{"formula": "cubic perovskite MoBaO3", "sg": "#221", "case": "Sc dopant on a Mo site, 1 in 8", "xc": "PBEsol+DMFT", "maximum long-time d-shell magnetic moment in the paramagnetic phase [Bohr magnetons]": 0.514, "largest instantaneous d-shell magnetic moment [Bohr magnetons]": 1.797}
{"formula": "MnFeCoNi", "sg": "P3m1", "case": "(11-20) surface, 3.7 Å film", "xc": "PBEsol+DMFT", "maximum long-time d-shell magnetic moment in the paramagnetic phase [Bohr magnetons]": 3.967, "largest instantaneous d-shell magnetic moment [Bohr magnetons]": 4.045}
{"formula": "monoclinic WNiO4(001)", "sg": "#14", "case": "10.0 Å film", "xc": "PBEsol+DMFT", "maximum long-time d-shell magnetic moment in the paramagnetic phase [Bohr magnetons]": 1.863, "largest instantaneous d-shell magnetic moment [Bohr magnetons]": 1.907}
{"formula": "trigonal VTiS2", "sg": "#162", "xc": "PBEsol+DMFT", "maximum long-time d-shell magnetic moment in the paramagnetic phase [Bohr magnetons]": 0.686, "largest instantaneous d-shell magnetic moment [Bohr magnetons]": 2.031, "m*/m_band": 1.506}
{"formula": "tetragonal RhNi2Cr", "sg": "#123", "xc": "PBEsol+DMFT", "maximum long-time d-shell magnetic moment in the paramagnetic phase [Bohr magnetons]": 2.361, "largest instantaneous d-shell magnetic moment [Bohr magnetons]": 3.013}
{"formula": "tetragonal Cu2LuO4", "sg": "#88", "xc": "PBEsol+DMFT", "maximum long-time d-shell magnetic moment in the paramagnetic phase [Bohr magnetons]": 0.332, "largest instantaneous d-shell magnetic moment [Bohr magnetons]": 0.862, "m*/m_band": 2.104}
{"formula": "cubic Fe2Gd", "sg": "#227", "xc": "PBEsol+DMFT", "maximum long-time d-shell magnetic moment in the paramagnetic phase [Bohr magnetons]": 1.178, "largest instantaneous d-shell magnetic moment [Bohr magnetons]": 2.101}
{"formula": "cubic MnK2Cl6", "sg": "#225", "case": "Se dopant on a Cl site, 1 in 24", "xc": "PBEsol+DMFT", "maximum long-time d-shell magnetic moment in the paramagnetic phase [Bohr magnetons]": 3.249, "largest instantaneous d-shell magnetic moment [Bohr magnetons]": 3.461}
{"formula": "cubic Fe4TaSc", "sg": "#216", "case": "Hf dopant on a Ta site, 1 in 4", "xc": "PBEsol+DMFT", "maximum long-time d-shell magnetic moment in the paramagnetic phase [Bohr magnetons]": 0.942, "largest instantaneous d-shell magnetic moment [Bohr magnetons]": 2.026}
{"formula": "CoPd2Ni5", "sg": "R3m", "case": "Li substituting for Ni (site 3 of 5), 5% Li", "xc": "PBEsol+DMFT", "maximum long-time d-shell magnetic moment in the paramagnetic phase [Bohr magnetons]": 1.468, "largest instantaneous d-shell magnetic moment [Bohr magnetons]": 1.830}
{"formula": "rhombohedral Fe3CrTa2", "sg": "#166", "case": "neutral Ta-on-Cr antisite defect, 24-atom cell", "xc": "PBEsol+DMFT", "maximum long-time d-shell magnetic moment in the paramagnetic phase [Bohr magnetons]": 0.739, "largest instantaneous d-shell magnetic moment [Bohr magnetons]": 2.051}
{"formula": "orthorhombic Sn2Cu3Pd3", "sg": "#47", "xc": "PBEsol+DMFT", "maximum long-time d-shell magnetic moment in the paramagnetic phase [Bohr magnetons]": 0.014, "largest instantaneous d-shell magnetic moment [Bohr magnetons]": 0.641, "m*/m_band": 1.006}
{"formula": "orthorhombic FeSr2O3", "sg": "#71", "xc": "PBEsol+DMFT", "maximum long-time d-shell magnetic moment in the paramagnetic phase [Bohr magnetons]": 3.811, "largest instantaneous d-shell magnetic moment [Bohr magnetons]": 3.856}
{"formula": "tetragonal Co5ZrHf4", "sg": "#123", "xc": "PBEsol+DMFT", "maximum long-time d-shell magnetic moment in the paramagnetic phase [Bohr magnetons]": 0.510, "largest instantaneous d-shell magnetic moment [Bohr magnetons]": 1.502, "m*/m_band": 1.677}
{"formula": "tetragonal Fe4CaSr3O12", "sg": "#123", "xc": "PBEsol+DMFT", "maximum long-time d-shell magnetic moment in the paramagnetic phase [Bohr magnetons]": 3.686, "largest instantaneous d-shell magnetic moment [Bohr magnetons]": 3.854}
{"formula": "tetragonal Mn2CuSe4", "sg": "#141", "case": "Pt dopant on a Mn site, 1 in 8", "xc": "PBEsol+DMFT", "maximum long-time d-shell magnetic moment in the paramagnetic phase [Bohr magnetons]": 3.778, "largest instantaneous d-shell magnetic moment [Bohr magnetons]": 3.926}
{"formula": "tetragonal Pd14CrTe", "sg": "#123", "case": "neutral Pd monovacancy (site 3 of 5), 32-atom cell", "xc": "PBEsol+DMFT", "maximum long-time d-shell magnetic moment in the paramagnetic phase [Bohr magnetons]": 4.429, "largest instantaneous d-shell magnetic moment [Bohr magnetons]": 4.502}
{"formula": "BaY2NiO5", "sg": "Immm", "case": "(100) surface, 7.5 Å film", "xc": "PBEsol+DMFT", "remark": "not the ground state", "maximum long-time d-shell magnetic moment in the paramagnetic phase [Bohr magnetons]": 1.890, "largest instantaneous d-shell magnetic moment [Bohr magnetons]": 1.923}
{"formula": "hexagonal VCsI3", "sg": "#194", "case": "neutral vanadium monovacancy, 30-atom cell", "xc": "PBEsol+DMFT", "remark": "not the ground state", "maximum long-time d-shell magnetic moment in the paramagnetic phase [Bohr magnetons]": 3.029, "largest instantaneous d-shell magnetic moment [Bohr magnetons]": 3.136}
{"formula": "Rb2MnCl4", "sg": "I4/mmm", "case": "Br substituting for Cl (next to 1 Mn), 1 in 16", "xc": "PBEsol+DMFT", "maximum long-time d-shell magnetic moment in the paramagnetic phase [Bohr magnetons]": 4.863, "largest instantaneous d-shell magnetic moment [Bohr magnetons]": 4.876}
{"formula": "NiAg2CuO4", "sg": "P2/m", "xc": "PBEsol+DMFT", "maximum long-time d-shell magnetic moment in the paramagnetic phase [Bohr magnetons]": 1.763, "largest instantaneous d-shell magnetic moment [Bohr magnetons]": 1.826}
{"formula": "rhombohedral AlFeBi2O6", "sg": "#148", "case": "neutral Fe-on-Bi antisite defect, 40-atom cell", "xc": "PBEsol+DMFT", "remark": "not the ground state", "maximum long-time d-shell magnetic moment in the paramagnetic phase [Bohr magnetons]": 4.794, "largest instantaneous d-shell magnetic moment [Bohr magnetons]": 4.814}
{"formula": "HfMnO4", "sg": "P2/c", "case": "N substituting for O (next to 2 Hf and 1 Mn), 1 in 16", "xc": "PBEsol+DMFT", "remark": "not the ground state", "maximum long-time d-shell magnetic moment in the paramagnetic phase [Bohr magnetons]": 2.941, "largest instantaneous d-shell magnetic moment [Bohr magnetons]": 3.136}
{"formula": "monoclinic MnCrSe4", "sg": "#10", "xc": "PBEsol+DMFT", "maximum long-time d-shell magnetic moment in the paramagnetic phase [Bohr magnetons]": 3.082, "largest instantaneous d-shell magnetic moment [Bohr magnetons]": 3.328}
{"formula": "orthorhombic VTi5N3", "sg": "#65", "case": "Cr dopant on a vanadium site, 1 in 4", "xc": "PBEsol+DMFT", "maximum long-time d-shell magnetic moment in the paramagnetic phase [Bohr magnetons]": 0.855, "largest instantaneous d-shell magnetic moment [Bohr magnetons]": 2.230}
{"formula": "rhombohedral Fe3CrNb2", "sg": "#166", "xc": "PBEsol+DMFT", "maximum long-time d-shell magnetic moment in the paramagnetic phase [Bohr magnetons]": 0.410, "largest instantaneous d-shell magnetic moment [Bohr magnetons]": 1.979, "m*/m_band": 1.428}
{"formula": "GeCu2O4", "sg": "C2/c", "case": "Sn substituting for Ge, 1 in 4", "xc": "PBEsol+DMFT", "maximum long-time d-shell magnetic moment in the paramagnetic phase [Bohr magnetons]": 0.865, "largest instantaneous d-shell magnetic moment [Bohr magnetons]": 0.943}
{"formula": "CdCN2", "sg": "R-3m", "case": "Fe substituting for Cd, 1 in 13", "xc": "PBEsol+DMFT", "maximum long-time d-shell magnetic moment in the paramagnetic phase [Bohr magnetons]": 3.799, "largest instantaneous d-shell magnetic moment [Bohr magnetons]": 3.830}
{"formula": "Re2VSe5Te", "sg": "Cm", "xc": "PBEsol+DMFT", "maximum long-time d-shell magnetic moment in the paramagnetic phase [Bohr magnetons]": 0.429, "largest instantaneous d-shell magnetic moment [Bohr magnetons]": 1.913, "m*/m_band": 1.200}
{"formula": "MnCo2Ge", "sg": "Fm-3m", "case": "Mo substituting for Mn, 1 in 8", "xc": "PBEsol+DMFT", "maximum long-time d-shell magnetic moment in the paramagnetic phase [Bohr magnetons]": 3.435, "largest instantaneous d-shell magnetic moment [Bohr magnetons]": 3.608}
{"formula": "cubic AlCo2Ta", "sg": "#225", "case": "Ru dopant on a Co site, 1 in 16", "xc": "PBEsol+DMFT", "maximum long-time d-shell magnetic moment in the paramagnetic phase [Bohr magnetons]": 0.722, "largest instantaneous d-shell magnetic moment [Bohr magnetons]": 1.497}
{"formula": "Co3Ti", "case": "slab model of the (0001) surface, about 8 Å thick, with Mn for the outermost Ti", "xc": "PBEsol+DMFT", "maximum long-time d-shell magnetic moment in the paramagnetic phase [Bohr magnetons]": 3.004, "largest instantaneous d-shell magnetic moment [Bohr magnetons]": 3.336}